Sc2AgSe [Cmcm, #63]
functional: DFT-r2SCAN
n(Sc 3d) per atom summed over filled states: 1.9
occupied Sc 3d band center relative to the Fermi level: -2.30 eV
n(Ag 4d) per atom summed over filled states: 9.7
occupied Ag 4d band center relative to the Fermi level: -5.50 eV
n(Se 4p) per atom summed over filled states: 4.8
occupied Se 4p band center relative to the Fermi level: -4.96 eV

RhPdPt [Pmmn, #59]
functional: DFT-r2SCAN
Vzz(Rh): -1.53 ×10²¹ V/m²
Rh quadrupolar asymmetry parameter ηQ: 0.61
Vzz(Pd): 0.80 ×10²¹ V/m²
Pd quadrupolar asymmetry parameter ηQ: 0.82
abs(CQ) for Pd: 12.8 MHz
maximum palladium nuclear quadrupole resonance (NQR) frequency: 3.50 MHz

SrY2Te4 [Cmcm, #63]
functional: r2SCAN+rVV10
effective mass of electrons: 0.47 m₀

Fe2Al [P-3m1, #164]
functional: DFT-r2SCAN
average volume per atom: 12 Å^3/atom

Hf2Co2Ga [Immm]
functional: DFT-r2SCAN
small-sphere absorption in water over the 400–700 nm range: 15 μm²/μm³
small-sphere absorption in water over the 700–1350 nm range: 4.8 μm²/μm³

Ta3Mn [Immm, #71]
functional: DFT-r2SCAN
width of the hyperbolic region: 0.00 eV
average interband contribution to Im(ε) in the 800–2500 nm range: 35

Pd2CuAg2 [C2/c, #15]
functional: DFT-r2SCAN
Vzz(Pd): -1.71 ×10²¹ V/m²
Pd quadrupolar asymmetry parameter ηQ: 0.99
abs(CQ) for Pd: 27.3 MHz
maximum palladium nuclear quadrupole resonance (NQR) frequency: 7.22 MHz
Vzz(Cu): -1.21 ×10²¹ V/m²
Cu quadrupolar asymmetry parameter ηQ: 0.51

FrLiCdS2 [I-4m2]
functional: r2SCAN+rVV10
m*_DOS (electrons): 0.24 m₀
NC (300 K): 2.9e+18 cm^-3
splitting between the lowest and second-lowest conduction bands: 1.57 eV
mh: 1.4 m₀
mh* (DOS): 1.4 m₀
effective density of states for holes at T = 300 K: 4.3e+19 cm^-3

Ac2FeNpO8 [P-1, #2]
functional: DFT-HSE06
theoretical band-gap energy: 2.2 eV

NaGeAs3 [P2_1/m, #11]
functional: r2SCAN+rVV10
average volume per atom: 24 Å^3/atom

Ag2In2SiS6 [Cc, #9]
functional: DFT-HSE06
theoretical Eg (direct): 2.12 eV
bandgap calculated with spin–orbit coupling (SOC): 2.11 eV
observed: optical gap = 2.06 eV (single crystal, 200 K), band gap = 2.41 eV (monoclinic)

Hf3Cu4Ga2 [C2/m, #12]
functional: DFT-r2SCAN
width of the hyperbolic region: 0.00 eV
average interband contribution to Im(ε) in the 800–2500 nm range: 39